| crystal | case | functional | remark | bond dissociation energy at 0 K [eV] |
|---|---|---|---|---|
| gas-phase dissociation ZrCpCl2 → ZrCpCl + Cl | - | PBE0-D3(BJ)//ωB97X-D3(BJ) | not checked against measurements | 5.06 |
| removal of one fluorine atom from an isolated TeF$_5$ molecule to leave TeF$_4$ | - | ωB97M-V//ωB97X-D3(BJ) | not checked against measurements | 1.67 |
| the gas-phase dissociation Sn(hmds) → Sn + hmds | hmds: bis(trimethylsilyl)amido | r²SCAN-D4//ωB97X-D3(BJ) | not checked against measurements; an atom's spin-orbit lowering may be too small | 3.10 |
| gas-phase dissociation ZnH(hmds) → Zn(hmds) + H | hmds: bis(trimethylsilyl)amido | ωB97M-V//ωB97X-D3(BJ) | not checked against measurements | 3.52 |
| vapor-phase ZrCl$_4$(OH$_2$) splitting into neutral ZrCl$_4$ and H$_2$O fragments | - | B2GP-PLYP-D3(BJ)//ωB97X-D3(BJ) | not checked against measurements | 0.63 |
| removal of one fluorine atom from an isolated TiF$_3$(OH) molecule to leave TiF$_2$(OH) | - | ωB97M-V//ωB97X-D3(BJ) | not checked against measurements | 5.59 |
| gas-phase dissociation ZrF4(OMe2) → ZrF3(OMe2) + F | - | B2GP-PLYP-D3(BJ)//ωB97X-D3(BJ) | not checked against measurements | 6.78 |
| gas-phase dissociation CH2=CMeCOOMe → CH3OCO + CH3CCH2 | parent molecule: methyl methacrylate | ωB97M-V//ωB97X-D3(BJ) | not checked against measurements | 4.38 |
| gas-phase dissociation SiF(NHMe) → Si(NHMe) + F | - | B2GP-PLYP-D3(BJ)//ωB97X-D3(BJ) | not checked against measurements | 6.26 |
| gas-phase dissociation BHMe → BMe + H | - | ωB97M-V//ωB97X-D3(BJ) | not checked against measurements | 3.05 |
| gas-phase dissociation MeSO3H → CH3SO2 + OH | parent molecule: methanesulfonic acid | B2GP-PLYP-D3(BJ)//ωB97X-D3(BJ) | not checked against measurements | 3.65 |
| gas-phase dissociation GaMe2(SH) → GaMe2 + SH | - | r²SCAN-D4//ωB97X-D3(BJ) | not checked against measurements | 3.75 |